First-principles data

HSEsol predicts that MgCdTe2 (space group Cm) has a calculated widest gap near the Fermi level of 2.371 eV and a calculated gap between filled and empty levels of 2.371 eV.